{"formula": "Si hopping along Si⁰-Si¹⁺-O at a Si(110)/SiO2 interface, model D (entry 8: Si-Si 2.36 Å, Si-O-Si 127°)", "xc": "PET-MAD (a learned potential)", "formation energy relative to the atom in crystalline Si [eV]": 4.17, "migration barrier [eV]": 0.0238}
{"formula": "carbon diffusing through the Si⁰-Si³⁺-O linkage in model H of the SiO2/Si(110) interface (entry 38, with Si-Si distance 2.33 Å and Si-O-Si bond angle 137°)", "xc": "r2SCAN (CP2K, on a learned potential's structure)", "formation energy relative to the atom in crystalline Si [eV]": 0.253, "energy change in the hop [eV]": 4.45}
{"formula": "Ge diffusion along Si¹⁺–O–Si⁴⁺ at the Si(110)/SiO2 interface (model D, crossing 16, Si–O–Si angle 140°)", "xc": "HSE06", "formation energy relative to the atom in crystalline Si [eV]": 3.08, "energy change in the hop [eV]": 1.55, "migration barrier [eV]": 1.56}
{"formula": "N hopping along O-Si⁴⁺-O in amorphous SiO2, model A (around 59: Si-O-Si 133° and 174°) at +4.5% strain", "xc": "HSE06", "formation energy relative to the atom in crystalline Si [eV]": 2.55, "energy change in the hop [eV]": 1.16}
{"formula": "P hopping along Si³⁺-O-Si³⁺ at a Si(001)/SiO2 interface, model B (across 6: Si-O-Si 137°)", "xc": "r2SCAN (VASP, relaxed)", "formation energy relative to the atom in crystalline Si [eV]": 4.03, "energy change in the hop [eV]": -0.353}
{"formula": "S hopping along O-Si⁴⁺-O in amorphous SiO2, model C (around 144: Si-O-Si 165° and 142°) at -1.4% strain", "xc": "r2SCAN (VASP, on a learned potential's structure)", "formation energy relative to the atom in crystalline Si [eV]": 2.41, "energy change in the hop [eV]": -0.780}
{"formula": "Ge hopping along Si³⁺-O-Sn(for Si⁴⁺) at a Si(110)/SiO2 interface, model D (across 1: Si-O-Si 115°)", "xc": "PET-MAD (a learned potential)", "formation energy relative to the atom in crystalline Si [eV]": -0.302, "energy change in the hop [eV]": 1.99}
{"formula": "Si hopping along O-Ge(for Si⁴⁺)-O at a Si(111)/SiO2 interface, model A (around 16: Si-O-Si 139° and 152°)", "xc": "r2SCAN (VASP, relaxed, arrangements: 3)", "formation energy relative to the atom in crystalline Si [eV]": 2.92, "energy change in the hop [eV]": -0.0689}
{"formula": "Sb hopping along Si³⁺-O-Si⁴⁺ at a rough Si(001)/SiO2 interface (across 28: Si-O-Si 163°) at +5.0% strain", "xc": "HSE06 (CP2K, on relaxed structures, mesh: 1, test path: True)", "formation energy relative to the atom in crystalline Si [eV]": 4.11, "migration barrier [eV]": 0.266}
{"formula": "beryllium diffusion step along an O-Si⁴⁺-O unit in an amorphous SiO2 matrix (structure E, around site 50, Si-O-Si bridges of 125° and 131°)", "xc": "PET-MAD (a learned potential)", "formation energy relative to the atom in crystalline Si [eV]": 0.913, "migration barrier [eV]": 1.26}
{"formula": "As migration along O–Si⁴⁺–O at the Si(111)/SiO2 interface (model A, site 8, Si–O–Si angles 131° and 117°)", "xc": "PET-MAD (a learned potential)", "formation energy relative to the atom in crystalline Si [eV]": 4.48, "energy change in the hop [eV]": -0.597}
{"formula": "Si hopping along C(for Si²⁺)-O-Si²⁺ at a Si(001)/SiO2 interface, model A (across 7: Si-O-Si 138°)", "xc": "PET-MAD (a learned potential)", "formation energy relative to the atom in crystalline Si [eV]": -0.0405, "energy change in the hop [eV]": 2.04}
{"formula": "F migrating along Si³⁺–O–Si³⁺ at the Si(110)/SiO2 interface (model D, across site 13, Si–O–Si angle of 137°)", "xc": "PET-MAD (a learned potential)", "formation energy relative to the atom in crystalline Si [eV]": -1.41, "migration barrier [eV]": 1.96}
{"formula": "lead diffusion hop along Si³⁺-O-Si³⁺ bridge 17 (∠Si-O-Si = 143°) in model A of the SiO2/Si(110) interface strained by -0.1%", "xc": "PET-MAD (a learned potential)", "formation energy relative to the atom in crystalline Si [eV]": 2.25, "energy change in the hop [eV]": -0.936}
{"formula": "C diffusion via the S-Si⁴⁺-O path with S substituting for O at the SiO2/Si(110) interface (model A, -5.0% strain, around 8, ∠Si-O-Si = 129° and 153°)", "xc": "PET-MAD (a learned potential)", "formation energy relative to the atom in crystalline Si [eV]": 3.45, "energy change in the hop [eV]": 0.816}
{"formula": "Ga migration along the Si⁰–Si²⁺–O path at the Si(111)/SiO2 interface under -7.0% strain (model A, entry 70, Si–Si distance 2.31 Å, Si–O–Si angle 148°)", "xc": "PET-MAD (a learned potential)", "formation energy relative to the atom in crystalline Si [eV]": 1.77, "energy change in the hop [eV]": 1.03}